Task: estimate the HSE12s result for Al3Ga3PAs2Sb3 in Cm (remark: doubtful: it includes the strain energy of another functional's geometry).
Answer: Ga6PAs2Sb3–Al6PAs2Sb3 mixing energy (Cm endmembers as reference) 16.84 meV per atom